Within PET-MAD-S 1.6 (machine-learned potential), a neutral Va_Cu center in RuCuAl3 (space group I4mm) (supercell size: 25 atoms, reference: pure elements) is found to have an E_form of 0.75 eV. TiSn2TaS8 (space group P2/m) was studied in rVV10, where its lowest zone-center optical phonon frequency (negative if imaginary) equals -94.99 cm-1.